Calculated properties

Crystal  Symmetry  System  Theory  Remark  Surface binding energy per adsorbed Cl atom with respect to ½ Cl2 (negative if favourable, not ZPE-corrected) [eV]
scandium trialuminide (Al3Sc)  Pm-3m  freestanding (110) thin film (t = 0.72 nm), 5 atomic layers, Al-terminated on both sides, ordered Cl adlayer of 4.2 atoms/nm² on the top surface  r²SCAN  not checked against measurements  -2.83
nickel monoaluminide (NiAl)  Pm-3m  freestanding (110) thin film (t = 0.61 nm), 3 layers of atoms, upper face decorated with ordered chlorine adatoms at an areal density of 8.6 nm⁻²  RPBE on rescaled r2SCAN geometries  not checked against measurements; the adsorbed atoms are so close that they probably repel and overlap  -1.38